rev-vdW-DF2 gives CH3CH(CH3)OH* dissociation to CH3CH(CH2)OH* + H* on CO/Rh(111) with 9.9 CO species/nm² (A = 1.01 nm²) (remark: this method missed its lab check on clean surfaces' barriers; any barrier to entering the layer is left out) an energy of the transition state relative to the gas-phase reactant of 0.05 eV.